| Compound | Space group | Method | Result |
|---|---|---|---|
| VTiN2 | P4/mmm, #123 | r2SCAN | density 5.67 g/cm³; cohesive energy 6.36 eV/atom; states at Fermi level 0.34 per eV per atom |
| PbNi2Gd2 | P4/mbm, #127 | r2SCAN | shear modulus 34 GPa; Young's modulus 89 GPa |